Simulation summary

According to HSE06 on r²SCAN geometries, an O atom (neighbours Zn at 1.94 Å (which has 4 O), Zn at 1.95 Å (4 O), In at 2.10 Å (5 O), In at 2.38 Å (6 O); 2.38 Å from the defect) at interstitial H (charge 0; as H on metal; nearest metals Zn at 2.0 Å, In at 2.2 Å, Zn at 2.6 Å, In at 2.8 Å and In at 3.1 Å) in amorphous multicomponent oxide with In, Ga and Zn cations in a mole ratio of 4:1:1 (remark: a learned potential made the glass; the structure isn't a minimum in HSE06; this form is never the stable one in HSE06) has a ¹⁷O isotropic hyperfine coupling constant of -15.4 MHz, a principal ¹⁷O hyperfine coupling constant of smallest magnitude of 2.7 MHz, an intermediate-magnitude principal component of the oxygen-17 hyperfine interaction of 2.8 MHz and a principal ¹⁷O HFCC (largest in magnitude) of -51.6 MHz.
According to LAK on r²SCAN geometries, an O atom (neighbours Ga at 1.85 Å (which has 4 O), Ga at 1.86 Å (5 O), Ga at 1.96 Å (4 O); 2.92 Å from the defect) at an O vacancy (charge +1; the missing O was bonded to 2 Ga and 1 Zn; nearest metals Ga at 1.8 Å, Ga at 1.9 Å, Zn at 2.6 Å, Ga at 3.5 Å and Ga at 3.8 Å) in amorphous Ga-Zn oxide (Ga:Zn = 1:1) (remark: not checked against measurements; a learned potential made the glass; this form is never the stable one in HSE06) has a ¹⁷O isotropic hyperfine coupling constant of -34.6 MHz, a principal ¹⁷O hyperfine coupling constant of smallest magnitude of -24.8 MHz, an intermediate-magnitude principal component of the oxygen-17 hyperfine interaction of -25.0 MHz and a principal ¹⁷O HFCC (largest in magnitude) of -54.1 MHz.
At the HSE06 on r²SCAN geometries level, an O atom (neighbours Zn at 1.87 Å (which has 4 O), In at 2.12 Å (5 O), In at 2.15 Å (6 O), Zn at 2.23 Å (5 O); 2.39 Å from the defect) at interstitial H (charge 0; as H on metal; nearest metals Zn at 1.8 Å, Ga at 2.7 Å, Zn at 2.9 Å, In at 2.9 Å and In at 3.2 Å) in amorphous multicomponent oxide with In, Ga and Zn cations in a mole ratio of 1:1:2 (remark: a learned potential made the glass; the structure isn't a minimum in HSE06; this form is never the stable one in HSE06) shows a ¹⁷O isotropic hyperfine coupling constant of -47.0 MHz, a principal ¹⁷O hyperfine coupling constant of smallest magnitude of -34.0 MHz, an intermediate-magnitude principal component of the oxygen-17 hyperfine interaction of -34.2 MHz and a principal ¹⁷O HFCC (largest in magnitude) of -72.9 MHz.
At the HSE06 on r²SCAN geometries level, an O atom (neighbours Zn at 2.05 Å (which has 4 O), Zn at 2.07 Å (3 O), In at 2.11 Å (5 O), In at 2.18 Å (6 O); 2.71 Å from the defect) at an O vacancy holding two H (charge +1; as two H on metals; the missing O was bonded to 2 Ga and 2 Zn; nearest metals Ga at 1.8 Å, Zn at 2.1 Å, Ga at 2.7 Å, Zn at 3.0 Å and Zn at 3.6 Å) in underdense amorphous InGaZnO4 of density 5.24 g/cm³ (remark: a learned potential made the glass; the structure isn't a minimum in HSE06; this form is never the stable one in HSE06) shows a ¹⁷O isotropic hyperfine coupling constant of -14.4 MHz, a principal ¹⁷O hyperfine coupling constant of smallest magnitude of -2.9 MHz, an intermediate-magnitude principal component of the oxygen-17 hyperfine interaction of -3.1 MHz and a principal ¹⁷O HFCC (largest in magnitude) of -37.3 MHz.
At the LAK on r²SCAN geometries level, an O atom (neighbours Zn at 2.03 Å (which has 4 O), Zn at 2.06 Å (4 O), In at 2.24 Å (5 O), In at 2.26 Å (5 O); 2.94 Å from the defect) at an O vacancy (charge +1; the missing O was bonded to 4 In; nearest metals In at 2.0 Å, In at 2.0 Å, In at 2.3 Å, In at 3.6 Å and In at 3.7 Å) in amorphous multicomponent oxide with In, Ga and Zn cations in a mole ratio of 5:1:3 (remark: not checked against measurements; a learned potential made the glass; it may ionize in a larger cell; this form is never the stable one in HSE06) shows a ¹⁷O isotropic hyperfine coupling constant of -34.2 MHz, a principal ¹⁷O hyperfine coupling constant of smallest magnitude of -27.2 MHz, an intermediate-magnitude principal component of the oxygen-17 hyperfine interaction of -27.4 MHz and a principal ¹⁷O HFCC (largest in magnitude) of -48.1 MHz.
At the LAK on r²SCAN geometries level, an O atom (neighbours Zn at 1.90 Å (which has 3 O), In at 2.18 Å (5 O), In at 2.20 Å (5 O), In at 2.39 Å (6 O); 2.73 Å from the defect) at interstitial H (charge 0; as H on metal; nearest metals Zn at 1.7 Å, Zn at 1.8 Å, Ga at 2.9 Å, In at 3.0 Å and Zn at 3.1 Å) in amorphous multicomponent oxide with In, Ga and Zn cations in a mole ratio of 5:1:6 (remark: a learned potential made the glass; the structure isn't a minimum in HSE06; this form is never the stable one in HSE06) shows a ¹⁷O isotropic hyperfine coupling constant of -10.8 MHz, a principal ¹⁷O hyperfine coupling constant of smallest magnitude of 1.5 MHz, an intermediate-magnitude principal component of the oxygen-17 hyperfine interaction of 1.6 MHz and a principal ¹⁷O HFCC (largest in magnitude) of -35.6 MHz.
At the HSE06 on r²SCAN geometries level, an O atom (neighbours Ga at 1.87 Å (which has 4 O), Ga at 1.87 Å (4 O), Ga at 1.89 Å (4 O); 2.83 Å from the defect) at an O vacancy holding one H (charge 0; as H on metal; the missing O was bonded to 3 Ga; nearest metals Ga at 1.7 Å, Ga at 1.8 Å, Ga at 2.0 Å, Ga at 3.2 Å and Ga at 3.5 Å) in a-GaZnO (Ga:Zn = 5:1) (remark: not checked against measurements; a learned potential made the glass; this form is never the stable one in HSE06) shows a ¹⁷O isotropic hyperfine coupling constant of -76.1 MHz, a principal ¹⁷O hyperfine coupling constant of smallest magnitude of -68.0 MHz, an intermediate-magnitude principal component of the oxygen-17 hyperfine interaction of -68.6 MHz and a principal ¹⁷O HFCC (largest in magnitude) of -91.8 MHz.
At the r2SCAN level, an O atom (neighbours Ga at 1.82 Å (which has 3 O), Zn at 1.98 Å (4 O), In at 2.11 Å (5 O); 3.37 Å from the defect) at an O vacancy (charge +1; the missing O was bonded to 1 In, 1 Ga and 1 Zn; nearest metals Ga at 1.9 Å, Zn at 2.3 Å, In at 2.6 Å, Zn at 3.0 Å and In at 3.5 Å) in amorphous multicomponent oxide with In, Ga and Zn cations in a mole ratio of 4:2:3 (remark: not checked against measurements; a learned potential made the glass; it may ionize in a larger cell; this form is never the stable one in HSE06) shows a ¹⁷O isotropic hyperfine coupling constant of -45.1 MHz, a principal ¹⁷O hyperfine coupling constant of smallest magnitude of -33.6 MHz, an intermediate-magnitude principal component of the oxygen-17 hyperfine interaction of -33.8 MHz and a principal ¹⁷O HFCC (largest in magnitude) of -68.0 MHz.
At the HSE06 on r²SCAN geometries level, an O atom (neighbours Ga at 1.88 Å (which has 4 O), Ga at 2.08 Å (5 O), In at 2.22 Å (5 O), In at 2.35 Å (6 O); 2.41 Å from the defect) at an O vacancy (charge +1; the missing O was bonded to 1 In and 2 Ga; nearest metals Ga at 1.5 Å, Ga at 1.9 Å, In at 2.4 Å, Ga at 3.5 Å and Ga at 3.5 Å) in amorphous In-Ga oxide (In:Ga = 1:2) (remark: not checked against measurements; a learned potential made the glass; this form is never the stable one in HSE06) shows a ¹⁷O isotropic hyperfine coupling constant of -39.0 MHz, a principal ¹⁷O hyperfine coupling constant of smallest magnitude of -26.9 MHz, an intermediate-magnitude principal component of the oxygen-17 hyperfine interaction of -27.2 MHz and a principal ¹⁷O HFCC (largest in magnitude) of -62.8 MHz.
At the HSE06 on r²SCAN geometries level, an O atom (neighbours Zn at 2.05 Å (which has 4 O), In at 2.16 Å (5 O), In at 2.28 Å (5 O), In at 2.38 Å (5 O); 2.35 Å from the defect) with the most spin in its sphere at interstitial H (charge 0; as H on metal; nearest metals Zn at 1.7 Å, In at 2.0 Å, Zn at 3.1 Å, In at 3.2 Å and Ga at 3.3 Å) in amorphous multicomponent oxide with In, Ga and Zn cations in a mole ratio of 2:1:2 (remark: a learned potential made the glass; the structure isn't a minimum in HSE06; this form is never the stable one in HSE06) shows a ¹⁷O isotropic hyperfine coupling constant of -29.0 MHz, a principal ¹⁷O hyperfine coupling constant of smallest magnitude of 8.0 MHz, an intermediate-magnitude principal component of the oxygen-17 hyperfine interaction of 9.0 MHz and a principal ¹⁷O HFCC (largest in magnitude) of -104 MHz.
According to LAK on r²SCAN geometries, an O atom (neighbours Zn at 1.99 Å (which has 4 O), In at 2.09 Å (5 O), Zn at 2.16 Å (4 O), Zn at 2.16 Å (5 O); 2.43 Å from the defect) at interstitial H (charge 0; as H on metal; nearest metals Zn at 1.7 Å, Zn at 1.7 Å, Ga at 2.5 Å, Zn at 2.9 Å and In at 3.4 Å) in amorphous multicomponent oxide with In, Ga and Zn cations in a mole ratio of 1:3:6 (remark: a learned potential made the glass; the structure isn't a minimum in HSE06; this form is never the stable one in HSE06) has a ¹⁷O isotropic hyperfine coupling constant of -39.9 MHz, a principal ¹⁷O hyperfine coupling constant of smallest magnitude of -24.5 MHz, an intermediate-magnitude principal component of the oxygen-17 hyperfine interaction of -24.8 MHz and a principal ¹⁷O HFCC (largest in magnitude) of -70.4 MHz.
According to LAK on r²SCAN geometries, an O atom (neighbours Zn at 1.96 Å (which has 4 O), In at 2.06 Å (5 O), In at 2.20 Å (6 O), In at 2.23 Å (4 O); 2.74 Å from the defect) at an O vacancy (charge +1; the missing O was bonded to 2 In and 2 Zn; nearest metals Zn at 2.0 Å, In at 2.0 Å, In at 2.4 Å, Zn at 2.8 Å and In at 3.4 Å) in amorphous In-Ga-Zn oxide (In:Ga:Zn = 2:1:3) (remark: not checked against measurements; a learned potential made the glass; it may ionize in a larger cell; this form is never the stable one in HSE06) has a ¹⁷O isotropic hyperfine coupling constant of -54.9 MHz, a principal ¹⁷O hyperfine coupling constant of smallest magnitude of -45.0 MHz, an intermediate-magnitude principal component of the oxygen-17 hyperfine interaction of -45.2 MHz and a principal ¹⁷O HFCC (largest in magnitude) of -74.4 MHz.
According to HSE06 on r²SCAN geometries, an O atom (neighbours Ga at 1.84 Å (which has 4 O), In at 2.15 Å (6 O), In at 2.22 Å (4 O); 5.13 Å from the defect) at an O vacancy (charge +1; the missing O was bonded to 1 In, 1 Ga and 1 Zn; nearest metals Zn at 2.1 Å, In at 2.4 Å, Ga at 2.4 Å, Ga at 2.6 Å and Zn at 3.2 Å) in amorphous multicomponent oxide with In, Ga and Zn cations in a mole ratio of 3:2:1 (remark: not checked against measurements; a learned potential made the glass; this form is never the stable one in HSE06) has a ¹⁷O isotropic hyperfine coupling constant of -41.3 MHz, a principal ¹⁷O hyperfine coupling constant of smallest magnitude of -26.0 MHz, an intermediate-magnitude principal component of the oxygen-17 hyperfine interaction of -26.3 MHz and a principal ¹⁷O HFCC (largest in magnitude) of -71.7 MHz.
At the LAK on r²SCAN geometries level, an O atom (neighbours Ga at 1.83 Å (which has 3 O), Zn at 2.03 Å (5 O), In at 2.20 Å (6 O), In at 2.64 Å (6 O); 2.82 Å from the defect) at an O vacancy (charge +1; the missing O was bonded to 2 In, 1 Ga and 1 Zn; nearest metals Ga at 1.9 Å, In at 2.4 Å, In at 2.5 Å, Zn at 2.5 Å and In at 3.6 Å) in amorphous multicomponent oxide with In, Ga and Zn cations in a mole ratio of 3:1:1 (remark: not checked against measurements; a learned potential made the glass; it may ionize in a larger cell; this form is never the stable one in HSE06) shows a ¹⁷O isotropic hyperfine coupling constant of -51.2 MHz, a principal ¹⁷O hyperfine coupling constant of smallest magnitude of -43.3 MHz, an intermediate-magnitude principal component of the oxygen-17 hyperfine interaction of -43.6 MHz and a principal ¹⁷O HFCC (largest in magnitude) of -66.8 MHz.
At the LAK on r²SCAN geometries level, an O atom (neighbours Zn at 1.89 Å (which has 4 O), Zn at 1.90 Å (4 O), In at 2.04 Å (4 O); 3.15 Å from the defect) at an O vacancy (charge +1; the missing O was bonded to 1 In and 3 Zn; nearest metals In at 1.8 Å, Zn at 1.9 Å, Zn at 2.2 Å, Zn at 2.6 Å and Zn at 3.3 Å) in amorphous In-Zn oxide (In:Zn = 1:1) (remark: not checked against measurements; a learned potential made the glass; it may ionize in a larger cell; this form is never the stable one in HSE06) shows a ¹⁷O isotropic hyperfine coupling constant of -31.4 MHz, a principal ¹⁷O hyperfine coupling constant of smallest magnitude of -22.5 MHz, an intermediate-magnitude principal component of the oxygen-17 hyperfine interaction of -22.6 MHz and a principal ¹⁷O HFCC (largest in magnitude) of -49.0 MHz.
At the LAK on r²SCAN geometries level, an O atom (neighbours Ga at 1.91 Å (which has 4 O), Ga at 1.94 Å (5 O), Ga at 1.96 Å (4 O); 2.39 Å from the defect) at an O vacancy (charge +1; the missing O was bonded to 2 Ga; nearest metals Ga at 1.7 Å, Ga at 1.9 Å, Ga at 3.0 Å, Ga at 3.5 Å and Ga at 3.6 Å) in Ga2O3 with an amorphous structure (remark: not checked against measurements; a learned potential made the glass; this form is never the stable one in HSE06) shows a ¹⁷O isotropic hyperfine coupling constant of -36.6 MHz, a principal ¹⁷O hyperfine coupling constant of smallest magnitude of -23.1 MHz, an intermediate-magnitude principal component of the oxygen-17 hyperfine interaction of -23.2 MHz and a principal ¹⁷O HFCC (largest in magnitude) of -63.5 MHz.
At the r2SCAN level, an O atom (neighbours Zn at 1.99 Å (which has 3 O), In at 2.16 Å (5 O), Zn at 2.16 Å (4 O), In at 2.39 Å (6 O); 2.31 Å from the defect) at an O vacancy holding two H (charge +1; as two H on metals; the missing O was bonded to 2 In and 2 Zn; nearest metals Zn at 2.0 Å, In at 2.0 Å, Zn at 2.2 Å, In at 2.9 Å and Ga at 3.0 Å) in amorphous multicomponent oxide with In, Ga and Zn cations in a mole ratio of 1:1:4 (remark: a learned potential made the glass; the structure isn't a minimum in HSE06; this form is never the stable one in HSE06) shows a ¹⁷O isotropic hyperfine coupling constant of -60.0 MHz, a principal ¹⁷O hyperfine coupling constant of smallest magnitude of -31.0 MHz, an intermediate-magnitude principal component of the oxygen-17 hyperfine interaction of -32.0 MHz and a principal ¹⁷O HFCC (largest in magnitude) of -116 MHz.
At the LAK on r²SCAN geometries level, an O atom (neighbours Ga at 1.93 Å (which has 3 O), Zn at 1.97 Å (4 O), Ga at 2.05 Å (5 O), In at 2.25 Å (5 O); 2.41 Å from the defect) at an O vacancy holding one H (charge 0; as H on metal; the missing O was bonded to 1 In and 2 Ga; nearest metals Ga at 1.8 Å, Ga at 1.9 Å, In at 2.2 Å, Ga at 3.5 Å and Ga at 3.8 Å) in amorphous multicomponent oxide with In, Ga and Zn cations in a mole ratio of 2:3:1 (remark: not checked against measurements; a learned potential made the glass; this form is never the stable one in HSE06) shows a ¹⁷O isotropic hyperfine coupling constant of -50.8 MHz, a principal ¹⁷O hyperfine coupling constant of smallest magnitude of -43.0 MHz, an intermediate-magnitude principal component of the oxygen-17 hyperfine interaction of -43.4 MHz and a principal ¹⁷O HFCC (largest in magnitude) of -66.0 MHz.
According to r2SCAN, an O atom (neighbours Zn at 1.97 Å (which has 4 O), Zn at 2.07 Å (5 O), In at 2.17 Å (6 O), In at 2.24 Å (6 O); H at 2.12 Å; 2.12 Å from the defect) at interstitial H (charge 0; as H on metal; nearest metals Zn at 1.7 Å, Zn at 2.1 Å, Zn at 2.8 Å, Zn at 3.0 Å and Zn at 3.1 Å) in a-InZnO (In:Zn = 1:3) (remark: a learned potential made the glass; the structure isn't a minimum in HSE06; this form is never the stable one in HSE06) has a ¹⁷O isotropic hyperfine coupling constant of -57.0 MHz, a principal ¹⁷O hyperfine coupling constant of smallest magnitude of -37.0 MHz, an intermediate-magnitude principal component of the oxygen-17 hyperfine interaction of -38.0 MHz and a principal ¹⁷O HFCC (largest in magnitude) of -96.0 MHz.
According to r2SCAN, an O atom (neighbours Ga at 1.80 Å (which has 3 O), Zn at 1.95 Å (5 O), Zn at 1.99 Å (4 O); 2.61 Å from the defect) at an O vacancy holding one H (charge 0; as H on metal; the missing O was bonded to 1 In and 3 Ga; nearest metals Ga at 1.7 Å, In at 2.2 Å, Ga at 2.3 Å, Ga at 2.4 Å and Ga at 3.0 Å) in amorphous multicomponent oxide with In, Ga and Zn cations in a mole ratio of 1:3:2 (remark: not checked against measurements; a learned potential made the glass; this form is never the stable one in HSE06) has a ¹⁷O isotropic hyperfine coupling constant of -11.5 MHz, a principal ¹⁷O hyperfine coupling constant of smallest magnitude of -2.7 MHz, an intermediate-magnitude principal component of the oxygen-17 hyperfine interaction of -2.9 MHz and a principal ¹⁷O HFCC (largest in magnitude) of -29.0 MHz.
At the HSE06 on r²SCAN geometries level, an O atom (neighbours Zn at 1.95 Å (which has 4 O), Zn at 1.96 Å (3 O), Zn at 1.97 Å (4 O), Zn at 2.00 Å (4 O); 3.31 Å from the defect) at an O vacancy (charge +1; the missing O was bonded to 4 Zn; nearest metals Zn at 1.7 Å, Zn at 2.1 Å, Zn at 2.1 Å, Zn at 2.6 Å and Zn at 3.2 Å) in a-GaZnO (Ga:Zn = 1:2) (remark: not checked against measurements; a learned potential made the glass; this form is never the stable one in HSE06) shows a ¹⁷O isotropic hyperfine coupling constant of -43.9 MHz, a principal ¹⁷O hyperfine coupling constant of smallest magnitude of -37.0 MHz, an intermediate-magnitude principal component of the oxygen-17 hyperfine interaction of -37.3 MHz and a principal ¹⁷O HFCC (largest in magnitude) of -57.5 MHz.
According to HSE06 on r²SCAN geometries, an O atom (neighbours Ga at 1.83 Å (which has 4 O), Ga at 1.97 Å (5 O), In at 2.11 Å (4 O); 5.81 Å from the defect) at an O vacancy holding one H (charge 0; as H on metal; the missing O was bonded to 3 Ga; nearest metals Ga at 1.8 Å, Ga at 1.8 Å, Ga at 2.4 Å, Ga at 3.4 Å and Ga at 3.5 Å) in a-InGaO (In:Ga = 1:5) (remark: not checked against measurements; a learned potential made the glass; this form is never the stable one in HSE06) has a ¹⁷O isotropic hyperfine coupling constant of -51.6 MHz, a principal ¹⁷O hyperfine coupling constant of smallest magnitude of -38.1 MHz, an intermediate-magnitude principal component of the oxygen-17 hyperfine interaction of -38.6 MHz and a principal ¹⁷O HFCC (largest in magnitude) of -78.0 MHz.